orthorhombic Cr5B2P in Fmmm, Sb substituting for Cr (9-fold site), 1 in 20 by HSE06 → density of electronic states g(E) within roughly 0.4 eV on either side of the Fermi level 0.568 states/eV per atom
BaMg4In8 in C2/m, neutral H interstitial, 26-atom cell by MS-B86bl → density of electronic states g(E) within roughly 0.4 eV on either side of the Fermi level 0.378 states/eV per atom
L12 NbRu3 in Pm-3m, Zn substituting for Nb, 1 in 8 by r²SCAN+SOC → density of electronic states g(E) within roughly 0.4 eV on either side of the Fermi level 1.073 states/eV per atom
orthorhombic Ru2Cl5Br in Amm2, Se substituting for Cl (site 1 of 3), 1 in 20 by rVV10 → density of electronic states g(E) within roughly 0.4 eV on either side of the Fermi level 0.744 states/eV per atom